{"formula": "ZrSnSe2Te2", "case": "sheet", "xc": "PBEsol", "mean nearest-neighbor separation [Å]": 2.740, "thickness d from the bottommost to the topmost atom [Å]": 3.425, "lattice parameter along the a axis [Å]": 3.822, "cell length b [Å]": 6.942, "average nearest-neighbor distance at the 6-coordinate Sn site [Å]": 2.866}
{"formula": "Co1 Si1 V1", "sg": "Pnma, #62", "case": "+3.38% shear deformation between [001] and [010]", "xc": "PBEsol", "mean nearest-neighbor separation [Å]": 2.292, "shortest Co–neighbor distance in the first coordination shell [Å]": 2.203, "maximum distance from Co to its first-shell neighbors [Å]": 2.257}
{"formula": "B3 P4 Sb1", "sg": "P4̄m2, #115", "case": "at the lattice parameters of B₃AlP₄", "xc": "PBEsol", "mean nearest-neighbor separation [Å]": 2.007, "average nearest-neighbor distance at the 4-coordinate Sb site [Å]": 2.514}
{"formula": "S1 Se1 Zr1", "case": "2D sheet", "xc": "PBEsol", "mean nearest-neighbor separation [Å]": 2.587, "thickness d from the bottommost to the topmost atom [Å]": 3.026, "lattice parameter along the a axis [Å]": 3.680, "average nearest-neighbor distance at the 6-coordinate Zr site [Å]": 2.610}
{"formula": "Co7 Ge6 Ti4", "sg": "Im3̄m, #229", "case": "+4.5% shear deformation between [110] and [001]", "xc": "PBEsol", "mean nearest-neighbor separation [Å]": 2.409, "shortest Ti–neighbor distance in the first coordination shell [Å]": 2.628, "maximum distance from Ti to its first-shell neighbors [Å]": 2.773}
{"formula": "Ba1 O3 Ti1", "sg": "C222₁, #20", "case": "uniaxial ε_[001] = +1.5%, ε⊥ = 0", "xc": "PBE", "mean nearest-neighbor separation [Å]": 2.083, "shortest O–neighbor distance in the first coordination shell [Å]": 1.853, "maximum distance from O to its first-shell neighbors [Å]": 2.013}
{"formula": "La1 P5", "sg": "P2₁/m, #11", "case": "+1.5% equibiaxial strain in (001), other strain components zero", "xc": "PBEsol", "remark": "doubtful: this method may have relaxed the cell to another structure than the given one", "mean nearest-neighbor separation [Å]": 2.319, "shortest La–neighbor distance in the first coordination shell [Å]": 2.890, "maximum distance from La to its first-shell neighbors [Å]": 3.321}
{"formula": "TiCoSi", "sg": "Pnma", "case": "+2.4% shear strain between [100] and [010]", "xc": "PBEsol", "mean nearest-neighbor separation [Å]": 2.357, "shortest Co–neighbor distance in the first coordination shell [Å]": 2.256, "maximum distance from Co to its first-shell neighbors [Å]": 2.320}
{"formula": "ordered Hf₀.₄Zr₀.₆N", "sg": "C2/m, #12", "case": "+4.5% shear deformation between [001] and [010]", "xc": "PBEsol", "mean nearest-neighbor separation [Å]": 2.211, "shortest N–neighbor distance in the first coordination shell [Å]": 2.188, "maximum distance from N to its first-shell neighbors [Å]": 2.341}
{"formula": "Fe2 Mn1 Pd3", "sg": "Pmmm, #47", "case": "at the lattice parameters of MnFe₂Ni₃", "xc": "PBEsol", "mean nearest-neighbor separation [Å]": 2.456, "average nearest-neighbor distance at the 12-coordinate Pd site [Å]": 2.477}
{"formula": "bcc Fe", "sg": "Im3̄m, #229", "case": "uniaxial ε_[001] = +2.4%, ε⊥ = 0", "xc": "PBEsol", "mean nearest-neighbor separation [Å]": 2.432, "shortest Fe–neighbor distance in the first coordination shell [Å]": 2.432, "maximum distance from Fe to its first-shell neighbors [Å]": 2.432}
{"formula": "PbSn2SSe2", "sg": "P-3m1", "case": "-3.6% biaxial strain in the (11-20) plane, other dimensions held", "xc": "PBEsol", "mean nearest-neighbor separation [Å]": 2.826, "shortest Pb–neighbor distance in the first coordination shell [Å]": 2.931, "maximum distance from Pb to its first-shell neighbors [Å]": 2.982}
{"formula": "O8 Si3 Zr1", "sg": "P3, #143", "case": "at the lattice parameters of TiSi₃O₈", "xc": "PBE", "mean nearest-neighbor separation [Å]": 1.643, "average nearest-neighbor distance at the 4-coordinate Zr site [Å]": 1.950}
{"formula": "LaAuIn", "sg": "P-62m", "case": "on the lattice of GdAuIn", "xc": "PBE", "mean nearest-neighbor separation [Å]": 2.955, "average nearest-neighbor distance at the 11-coordinate La site [Å]": 3.287}
{"formula": "B1 Be2 F2 O3 Tl1", "sg": "R32, #155", "case": "at the lattice parameters of CsBe₂BO₃F₂", "xc": "PBE", "mean nearest-neighbor separation [Å]": 1.648, "average nearest-neighbor distance at the 6-coordinate Tl site [Å]": 2.997}
{"formula": "Hf1 O5 W1", "sg": "Pm, #6", "case": "+3.6% shear deformation between [010] and [001]", "xc": "r2SCAN", "mean nearest-neighbor separation [Å]": 1.888, "shortest O–neighbor distance in the first coordination shell [Å]": 1.758, "maximum distance from O to its first-shell neighbors [Å]": 2.112}
{"formula": "Hf1 S2", "case": "2D sheet, strained +3% along both in-plane axes", "xc": "r2SCAN", "mean nearest-neighbor separation [Å]": 2.572, "thickness d from the bottommost to the topmost atom [Å]": 2.769, "shortest Hf–neighbor distance in the first coordination shell [Å]": 2.572, "maximum distance from Hf to its first-shell neighbors [Å]": 2.572}
{"formula": "ordered Si₀.₁Ge₀.₉", "sg": "Imm2, #44", "case": "-1.5% equibiaxial strain in (100), other strain components zero", "xc": "PBEsol", "mean nearest-neighbor separation [Å]": 2.412, "shortest Si–neighbor distance in the first coordination shell [Å]": 2.380, "maximum distance from Si to its first-shell neighbors [Å]": 2.405}
{"formula": "β-NiZn", "sg": "Pm-3m", "case": "on the lattice of NiMn", "xc": "PBEsol", "mean nearest-neighbor separation [Å]": 2.486, "average nearest-neighbor distance at the 8-coordinate Zn site [Å]": 2.486}
{"formula": "anatase (TiO₂)", "case": "+3% equibiaxial strain in (100), other strain components zero", "xc": "r2SCAN", "mean nearest-neighbor separation [Å]": 1.957, "shortest Ti–neighbor distance in the first coordination shell [Å]": 1.948, "maximum distance from Ti to its first-shell neighbors [Å]": 2.053}
{"formula": "Co2 Ni3 Pd1", "sg": "P3m1, #156", "case": "-4.5% equibiaxial strain in (0001), other strain components zero", "xc": "PBEsol", "mean nearest-neighbor separation [Å]": 2.394, "shortest Pd–neighbor distance in the first coordination shell [Å]": 2.411, "maximum distance from Pd to its first-shell neighbors [Å]": 2.599}
{"formula": "Hg3 S1 Te2", "sg": "P3m1, #156", "case": "at the lattice parameters of Cd₃STe₂", "xc": "PBEsol", "mean nearest-neighbor separation [Å]": 2.662, "average nearest-neighbor distance at the 4-coordinate Hg site [Å]": 2.714}
{"formula": "Bi2 Fe1 Ni1", "sg": "Cmmm, #65", "case": "uniaxial ε_[100] = +2.4%, ε⊥ = 0", "xc": "PBEsol", "mean nearest-neighbor separation [Å]": 2.742, "shortest Ni–neighbor distance in the first coordination shell [Å]": 2.728, "maximum distance from Ni to its first-shell neighbors [Å]": 2.808}
{"formula": "Ge1 Si1 Ti1", "sg": "Fdd2, #43", "case": "+1.2% shear deformation between [100] and [001]", "xc": "LDA", "mean nearest-neighbor separation [Å]": 2.547, "shortest Ge–neighbor distance in the first coordination shell [Å]": 2.550, "maximum distance from Ge to its first-shell neighbors [Å]": 2.801}
{"formula": "WNbSe2Te2", "sg": "P3m1", "case": "+1.6% biaxial strain in the (0001) plane, other dimensions held", "xc": "rev-vdW-DF2", "mean nearest-neighbor separation [Å]": 2.673, "shortest Se–neighbor distance in the first coordination shell [Å]": 2.584, "maximum distance from Se to its first-shell neighbors [Å]": 2.632}
{"formula": "F1 Y1", "case": "2D sheet", "xc": "PBEsol", "mean nearest-neighbor separation [Å]": 2.348, "thickness d from the bottommost to the topmost atom [Å]": 5.074, "lattice parameter along the a axis [Å]": 3.569, "average nearest-neighbor distance at the 3-coordinate F site [Å]": 2.348}
{"formula": "TaW2Mo2C5", "sg": "P3m1", "case": "+1.5% shear strain between [0001] and [1-100]", "xc": "r2SCAN", "mean nearest-neighbor separation [Å]": 2.182, "shortest Ta–neighbor distance in the first coordination shell [Å]": 2.238, "maximum distance from Ta to its first-shell neighbors [Å]": 2.288}
{"formula": "In3GaSe4", "sg": "P3m1", "case": "+2% biaxial strain in the (0001) plane, other dimensions held", "xc": "PBE+D3(BJ)", "mean nearest-neighbor separation [Å]": 2.632, "shortest In–neighbor distance in the first coordination shell [Å]": 2.629, "maximum distance from In to its first-shell neighbors [Å]": 2.792}
{"formula": "HFeO2", "sg": "Pmn21", "case": "+2.4% biaxial strain in the (001) plane, other dimensions held", "xc": "PBEsol", "mean nearest-neighbor separation [Å]": 1.367, "shortest H–neighbor distance in the first coordination shell [Å]": 1.052, "maximum distance from H to its first-shell neighbors [Å]": 1.052}
{"formula": "Mo1 Te4 Ti1", "sg": "P6̄m2, #187", "case": "+2.4% equibiaxial strain in (0001), other strain components zero", "xc": "rVV10", "mean nearest-neighbor separation [Å]": 2.819, "shortest Te–neighbor distance in the first coordination shell [Å]": 2.811, "maximum distance from Te to its first-shell neighbors [Å]": 2.827}
{"formula": "N2 Rb1", "sg": "I4/mmm, #139", "case": "at the lattice parameters of CsN₂", "xc": "PBEsol", "mean nearest-neighbor separation [Å]": 1.787, "average nearest-neighbor distance at the 10-coordinate Rb site [Å]": 3.218}
{"formula": "S6 Sn1 W2", "sg": "P3m1, #156", "case": "+4.5% shear deformation between [11̄00] and [112̄0]", "xc": "PBE+D3(BJ)", "mean nearest-neighbor separation [Å]": 2.443, "shortest S–neighbor distance in the first coordination shell [Å]": 2.418, "maximum distance from S to its first-shell neighbors [Å]": 2.560}